First-principles data

[DFT-r2SCAN] amorphous Ga-Zn oxide (Ga:Zn = 1:2), 24 Ga atoms, defect-free, quenched sample 6 (remark: not checked against measurements; a learned potential made the glass): atom-to-atom spread (1σ) of the initial-state Ga 1s shift = 0.27 eV, minimum minus mean Ga 1s binding energy in the initial-state approximation = -0.77 eV, highest initial-state Ga 1s binding energy minus the mean for the same atoms = 0.47 eV